DFT results

tantalum molybdenum telluride TaMoTe₄, isolated sheet / r2SCAN meta-GGA / work function φ 5.1 eV
Sn₄S₅Te₂Se, isolated sheet, +1% biaxial strain in its plane / DFT-LDA (remark: doubtful) / work function φ 5.2 eV
MnCuSSe, isolated sheet / HSE06 hybrid DFT (remark: not the ground state; doubtful: this k-mesh is coarse for a metal) / work function φ 5.7 eV
WZrS3Se, sheet / GGA-PBE (remark: doubtful) / work function φ 5.9 eV
GeSSe, isolated sheet / GGA-PBE / work function φ 5.6 eV
HfTiSe₂Te₂, isolated sheet / GGA-PBEsol / work function φ 5.0 eV
CuSnO2, sheet, +0.75% biaxial strain in its plane / r2SCAN meta-GGA (remark: doubtful) / work function φ 5.1 eV
ZrSiCSn, sheet, on the lattice of PbSiCSn / PW91 (remark: doubtful) / work function φ 4.5 eV